DFT results

Compound & Space group & Functional & Intrinsic conductivity normalised by the relaxation time τ at 900 K [×10¹⁸ per Ω m s] \\
\hline
NaP15 & P-1 & HSE06 with spin–orbit coupling & 3.6e-05 \\